{"formula": "a free-standing (101) film of 6 cation layers cut from tetragonal (P42/nmc) HfO2", "case": "indexed on a 3.6 × 3.6 × 5.2 Å cell, bare, doped with 1 Zr for Hf per 45 Å² cell, dopants in the outermost cation layer", "xc": "r2SCAN on r2SCAN+rVV10 geometries", "remark": "not checked against measurements; the doped film is only metastable", "solution energy (taking up monoclinic ZrO2 and giving off monoclinic HfO2) [eV per Zr]": -0.181, "Δ(E_vac,near − E_vac,far) on doping (faces near to and far from the dopants) [eV]": -0.03}